Simulation summary

Ba2SbSnP in P21/m by DFT-r2SCAN => cell volume per atom 38.1 Å³ per atom
Ti2Pt9In in P4/mmm, point defect v_Pt^× (site 3 of 4), 24-atom host supercell by DFT-HSE06 => density of electronic states g(E) within roughly 0.4 eV on either side of the Fermi level 0.348 states/eV per atom
WMnFeAl in F-43m by MACE-MPA-0 (machine-learned potential) => longitudinal sound velocity vl (polycrystalline) 5.638 km/s, transverse elastic wave velocity in the polycrystal 2.876 km/s, θD^el 410.9 K
InAs in P42/mnm, neutral In interstitial, 32-atom cell, In-rich by SOGGA (remark: doubtful) => formation energy E_f 1.05 eV